Calculations on CoVO4 [Cmcm] (element: O) with r²SCAN yield an energy of a vacancy of O in a face of -2.01 eV.

With r2SCAN+U, we obtain for NiBi₂O₆ [P4₂/mnm, tetragonal] (element: O) an energy of a vacancy of O in a face of -0.21 eV.

With r2SCAN+U, we obtain for Co2Mn3O8 [P4332] (element: O) an energy of a vacancy of O in a face of 1.48 eV.

Calculations on In₂Ni₂O₇ [Fd3̄m, cubic] (element: O) with r²SCAN yield an energy of a vacancy of O in a face of -0.24 eV.

With r²SCAN, we obtain for HfNiCa₂O₆ [P2₁/c, monoclinic] (element: O, face: (1 1 -2)) an energy of a vacancy of O in a face of 0.01 eV.

Calculations on MoTeO6 [R-3] (element: O) with r2SCAN+U yield an energy of a vacancy of O in a face of 0.78 eV.

Calculations on GeV₂MoO₁₀ [P4/n, tetragonal] with r2SCAN+U yield an energy of a vacancy of O in a face of 2.16 eV.

Calculations on VZr₁₁O₂₄ [P1, triclinic] with r2SCAN+U yield an energy of a vacancy of O in a face of 3.27 eV.

Calculations on NiZnNa₂O₄ [C2/c, monoclinic] with r²SCAN yield an energy of a vacancy of O in a face of 1.08 eV.

Calculations on Ni₃O₄ [Cmmm, orthorhombic] (element: O) with r2SCAN+U yield an energy of a vacancy of O in a face of 1.58 eV.

Calculations on FeAsO4 [P-1] (element: O) with r2SCAN+U yield an energy of a vacancy of O in a face of 2.88 eV.

Calculations on γ-iron(III) oxide-hydroxide [Cmc2₁, orthorhombic] (element: O, u: Fe 1.5) with r2SCAN+U with 1.5 eV on Fe yield an energy of a vacancy of O in a face of 3.86 eV.